First-principles data

Bi₂GaY₆ [P6̄2m] was studied in r2SCAN+rVV10, where its total magnetic moment per atom equals 0.7 μ_B/atom. Within r²SCAN, LiSr2OsO6 [Fm-3m] is found to have a total magnetic moment per atom of 0.1 μ_B/atom. Rh₅TiZr₆ [Immm] was studied in r²SCAN, where its total magnetic moment per atom equals 0.2 μ_B/atom. Ni₅Co₅Y₂ [Pmmm] was studied in r²SCAN, where its total magnetic moment per atom equals 0.8 μ_B/atom.